Calculated properties

Compound	Symmetry	System	Method	Remark	Result
ScZnAlO4	R3m	-3% biaxial strain in the (0001) plane	AM05	doubtful	hole mass (harmonic mean over directions) 1.821 m_e
Sc2GaN3	P-3m1, No. 164	fixed Sc2AlN3 cell	PBEsol	-	calculated smallest direct gap 1.167 eV
Pb2HgSe3	P-3m1, No. 164	at a pressure of 3 GPa	LDA	-	calculated band gap 0.00 eV
Ag9InSnBi	P3m1, No. 156	+2% equibiaxial strain in (0001)	PBE	-	lattice constant a 6.202 Å; lattice constant c 7.290 Å; density 9.664 g/cm³; mean distance to the nearest neighbour 2.976 Å; shortest distance from Sn to its first shell of neighbours 2.975 Å; longest distance from Sn to its first shell of neighbours 3.102 Å